We ran r2SCAN meta-GGA on ordered Ta$_{1.5}$Nb$_{0.5}$Ru$_{3}$ (Amm2) and found that its electronic DOS in a window of about ±0.4 eV centered on the Fermi energy is 0.609 states/eV per atom, its maximum phonon frequency at Γ (simulation cell) is 254.4 cm^-1 and its Ta$_{2}$Ru$_{3}$–Nb$_{2}$Ru$_{3}$ mixing energy (I4/mmm endmembers as reference) is 0.004 meV/atom.
We ran DFT-LDA on Ag2SeS (Cm) (remark: doubtful: it relaxed to a cell whose proportions differ from the given one's by over 8%) and found that its electronic DOS in a window of about ±0.4 eV centered on the Fermi energy is 0.474 states/eV per atom and its AgSe–AgS mixing energy (C2/m endmembers as reference) is 1.195 meV/atom.
When Cu3 Pt1 (Pm-3m) is calculated with r2SCAN+rVV10, the electronic DOS in a window of about ±0.4 eV centered on the Fermi energy is 0.438 states/eV per atom.
We ran v2-sregTM on Hf3 Nb5 Ru4 (I4/mmm) (+2% uniaxial strain along [001], other dimensions held) and found that its electronic DOS in a window of about ±0.4 eV centered on the Fermi energy is 0.770 states/eV per atom.
We ran DFT-LDA on Al2 Ca1 Ni2 Pt1 (Cmmm) and found that its electronic DOS in a window of about ±0.4 eV centered on the Fermi energy is 0.394 states/eV per atom and its CaNi$_{3}$Al$_{2}$–CaPt$_{3}$Al$_{2}$ mixing energy (P6/mmm endmembers as reference) is -41.91 meV/atom.
When Hf2SnPtSe8 (P2/m) is calculated with SCAN+rVV10, the electronic DOS in a window of about ±0.4 eV centered on the Fermi energy is 0.223 states/eV per atom.
We ran OFR2 on Hf2 Ir1 Ru3 Y2 (I4mm) and found that its electronic DOS in a window of about ±0.4 eV centered on the Fermi energy is 0.308 states/eV per atom.
When B2 F8 Ta1 (C2/m) is calculated with rev-vdW-DF2, the electronic DOS in a window of about ±0.4 eV centered on the Fermi energy is 0.593 states/eV per atom.
We ran DFT (PBEsol) on Al5 Bi3 Ga2 P4 (R3m) and found that its electronic DOS in a window of about ±0.4 eV centered on the Fermi energy is 0.144 states/eV per atom, its G$_{Hill}$ is 28.32 GPa, its Young's modulus (Voigt–Reuss–Hill average) is 73.17 GPa, its second-order elastic constant C$_{11}$ is 98.58 GPa, its second-order elastic constant C$_{12}$ is 40.57 GPa and its second-order elastic constant C$_{13}$ is 32.59 GPa.
We ran r2SCAN+SOC on C5 Ta6 (C2/m) (-2% biaxial strain in the (001) plane) and found that its electronic DOS in a window of about ±0.4 eV centered on the Fermi energy is 0.305 states/eV per atom, its E$_{strain}$ is 16.61 meV/atom and its mean biaxial stress (tension positive) is -11.41 GPa.
When ordered ZrTe$_{2}$Se$_{0.5}$S$_{0.5}$ (Pm) is calculated with SCAN+rVV10 (remark: doubtful: the cells may differ in a second way, such as a distortion that only some of them made, so their differences needn't come from the stated change), the electronic DOS in a window of about ±0.4 eV centered on the Fermi energy is 0.194 states/eV per atom.
We ran HSE06 hybrid DFT on C2 V1 W1 (P31m) and found that its electronic DOS in a window of about ±0.4 eV centered on the Fermi energy is 0.248 states/eV per atom, its G$_{Hill}$ is 148.0 GPa, its Young's modulus (Voigt–Reuss–Hill average) is 383.8 GPa, its second-order elastic constant C$_{11}$ is 505.4 GPa, its second-order elastic constant C$_{12}$ is 229.8 GPa and its second-order elastic constant C$_{13}$ is 172.8 GPa.